DFT-r2SCAN predicts that Sc4HfIn5 in P4/mmm has a Sc-3d N(E_F) per eV per Sc atom of 0.76, a Hf-5d N(E_F) per eV per Hf atom of 0.84, an In-5s N(E_F) per eV per In atom of 0.019 and an In-5p N(E_F) per eV per In atom of 0.15.